At the r2SCAN level, As on O's site in rutile TiO2 [P42/mnm] (remark: this charge state isn't settled) shows a distance from the As atom to its nearest neighbour, O (charge +7) of 1.67 Å and a displacement of the As atom from the lattice site (charge +7) of 1.70 Å. According to DD-RSH-CAM, an As dopant on an O site (As_{O}) in hafnon (hafnium silicate) has a distance from the As atom to its nearest neighbour, O (charge +7) of 1.71 Å and a displacement of the As atom from the lattice site (charge +7) of 1.57 Å.